Task: estimate the r2SCAN result for Pd2AuGaO5 (space group P-3m1).
Answer: mean atomic volume 12.1 Å^3/atom